| Crystal | Space group | Case | Method | Remark | IP [eV] |
|---|---|---|---|---|---|
| AuCl$_2$K | C2/m, No. 12 | (100) facet, 8.1 Å film | DFT-r2SCAN | - | 6.68 |
| Sr2ZnPAs | Cmc21 | (100) surface, 6.3 Å film | DFT-PBEsol | - | 3.60 |
| Bi$_4$S$_2$Sb$_2$Te$_7$ | P1, No. 1 | isolated sheet, 2 layers | DFT (LDA) | doubtful | 5.51 |
| HgTe$_4$Zn$_3$ | Cm, No. 8 | (010) facet, 8.7 Å film | BEEF-vdW | - | 5.39 |
| BaBrHO | Pnma, No. 62 | (010) facet, 8.6 Å film | DFT-r2SCAN | - | 6.48 |
| ScI3 | - | Y substituting for Sc in a sheet, 1 in 8 | DFT-r2SCAN | - | 6.65 |
| CsLiPbSe$_2$ | - | film, in (001) orientation,, about 10 Å thick (on the ordered crystal's own axes), with K for the outermost Cs | DFT (LDA) | - | 4.28 |
| Br$_2$Cl$_4$Rb$_2$Zr | C2/m, No. 12 | (010) facet, 10.9 Å film | HSEsol | - | 7.81 |
| GaSe2 | - | S substituting for Se (2-fold site) in a sheet, 1 in 48 | vdW-DF2 | - | 5.05 |
| I$_2$O$_2$Sr$_2$Zn | - | nitrogen substitutional on oxygen in a sheet, 1 in 8 | DFT-r2SCAN | - | 5.22 |
| CmCl$_3$ | P6$_3$/m, No. 176 | (10$\bar{1}$0) facet, 12.7 Å film | DFT-HSE06 | - | 8.48 |
| AuBaBiSe$_3$ | P2$_1$/m, No. 11 | (010) facet, 4.2 Å film | DFT-PBEsol | doubtful: the cells may differ in a second way, such as a distortion that only some of them made, so their differences needn't come from the stated change | 4.76 |
| Mn$_2$Se$_4$Ti | Cm, No. 8 | (010) facet, 5.2 Å film | DFT-HSE06 | - | 5.89 |
| Br$_2$NbO | C2, No. 5 | isolated sheet, 1 layer | rVV10 | - | 5.84 |
| CdCl$_6$InTi | P312, No. 149 | (11$\bar{2}$0) facet, 6.6 Å film | HSEsol | - | 6.36 |
| PdSe | P4$_2$/mmc, No. 131 | (101) facet, 9.5 Å film | v2-sregTM | - | 5.29 |
| NaFeGe2O6 | C2/c | (110) surface, 13.1 Å film | DFT-r2SCAN | not the ground state | 6.90 |
| HfPtS$_3$Se | Pm, No. 6 | isolated sheet, 1 layer | MS-PBEl | doubtful | 6.13 |
| BaCaS$_2$ | P6$_3$/mmc, No. 194 | (11$\bar{2}$0) facet, 8.3 Å film | DFT (LDA) | - | 3.88 |
| Br$_2$Pb$_3$S$_2$ | C2/m, No. 12 | (110) facet, 8.0 Å film | DFT (LDA) | - | 5.83 |
| AuBa$_2$IO$_2$ | R$\bar{3}$m, No. 166 | (11$\bar{2}$0) facet, 4.3 Å film | BEEF-vdW | - | 3.97 |
| F$_2$Ra | Fm$\bar{3}$m, No. 225 | (110) facet, 9.0 Å film | r2SCAN+D4+SOC | - | 6.49 |
| Cl$_3$CuRb | I4/mmm, No. 139 | (100) facet, 10.2 Å film | HISS | - | 7.01 |
| FGaS | - | neutral gallium monovacancy in a sheet, 48-atom cell | WC | doubtful | 6.64 |